DFT results

* bare tungsten(110) versus amorphous SiO₂, OH coverage 4.1 nm⁻², initial uptake of (cyclopentadienyl)tris(dimethylamido)hafnium after the inhibitor bis(dimethylamino)dimethylsilane (100 Pa; a layer with a one-molecule gap in each cell wherever it stays), precursor at 10 Pa: transition-state theory on r²SCAN+rVV10 (no better than guessing on published processes) (remark: this method missed its lab check on sticking probabilities; first steps on ideal surfaces, not a film's selectivity; one patch of a glass that a learned potential made; the slab has a lower form; this approach missed its lab check on selectivity; uptake on SiO2 may be too high; uptake on W(110) may be too high) log10 uptake rate on W(110) minus log10 uptake rate on SiO₂ at 150 °C 0.1, log10 uptake rate on W(110) minus log10 uptake rate on SiO₂ at 250 °C 0.8, log10 uptake rate on W(110) minus log10 uptake rate on SiO₂ at 350 °C 1.7